Computed values

In3B2PAs4 [Imm2] was studied in DFT-PBEsol, where its V/N equals 21.0 Å³ per atom.
Br substituting for O (site 3 of 4) in Ba4Zr3O10 [I4/mmm] (1 in 20) was studied in r2SCAN+rVV10 (remark: doubtful), where its ΔE<sub>sub</sub> equals 4.22 eV.
a K<sub>2</sub>LiInAs<sub>2</sub>(110) slab [No. 64] (4.9 Å thin film) was studied in PBEsol+D3(BJ) (remark: doubtful: it includes the strain energy of another functional's geometry), where its E<sub>surf</sub> equals 0.76 J m-2.
Within rev-vdW-DF2, Ge<sub>Al</sub> (next to 8 Al and 4 Cu) in CuAl<sub>4</sub> [No. 139] (dopant: Ge, 5%) is found to have an electronic density of states near the Fermi level (within about 0.4 eV) of 0.323 states/eV per atom.
a Ga<sub>5</sub>P<sub>3</sub>Sb<sub>2</sub>(100) slab [No. 44] (8.1 Å thin film) was studied in r2SCAN+D3(BJ), where its E<sub>surf</sub> equals 0.80 J m-2.
a Hg<sub>2</sub>SSe(110) slab [No. 122] (12.7 Å thin film) was studied in TASK, where its calculated minimum vertical band gap equals 0.999 eV.
Within SOGGA, a Ba<sub>2</sub>CaAu(11-20) slab [No. 160] (8.9 Å thin film) is found to have an E<sub>vac</sub> − E<sub>F</sub> of 2.33 eV.
Within GAM, Ti<sub>Ta</sub> in TaWGe [No. 157] (substitution level 1/9) (remark: doubtful: it includes the strain energy of another functional's geometry) is found to have a ΔE<sub>sub</sub> of -0.10 eV.